First-principles data

According to DFT-r2SCAN, Cs2KAgCl6 (Fm-3m) has a ΔH_f of -1.53 eV atom⁻¹.
At the DFT-r2SCAN level, Ba5IrPbGe (Fmmm) shows a net magnetization of 0.00 μB per atom.
According to DFT-r2SCAN, RbCu4Se3 (P4/mmm) has a shear modulus μ of 17 GPa and a Young's modulus E of 45 GPa.
At the r2SCAN+U level, Tl2NiCl5 (P4/mmm) shows a V/N of 27.9 Å³/atom.
At the DFT-HSE06 level, RbGeH3 (germylrubidium) (Pnma) shows a computed E_g (direct) of 3.33 eV.
At the DFT-r2SCAN level, Mo3S7I4 (R3) shows a density of 4.01 g cm⁻³, an energy above the lowest-energy combination of other phases of 117 meV per atom and a crystal binding energy relative to isolated atoms of 3.55 eV atom⁻¹.
According to DFT-r2SCAN, Sc2Pd2In (P4/mbm) has a net magnetization of 0.00 μB per atom.
According to r2SCAN+rVV10, CsTcBr3 (Pm-3m) has a ΔH_f of -0.99 eV atom⁻¹.
At the DFT-r2SCAN level, BaAg2Sc2S5 (P4/mmm) shows a ΔH_f of -1.49 eV atom⁻¹.
At the DFT-r2SCAN level, VNiOs2 (Cmcm) shows a net magnetization of 0.00 μB per atom.
At the DFT-r2SCAN level, TaFeB3 (Cmcm) shows a site magnetic moment (max.) of 1.70 μ_B, a saturation magnetisation μ_0M_s of 0.00 T, a spin polarization ratio at the Fermi energy (absolute value) of 0.0 % and a lowest energy among non-FM spin configurations, referenced to FM of -61 meV per magnetic atom.
According to DFT-PBE, Nd5Tl3 (I4/mcm) (remark: 4f moments left out) has a net magnetization of 0.00 μB per atom.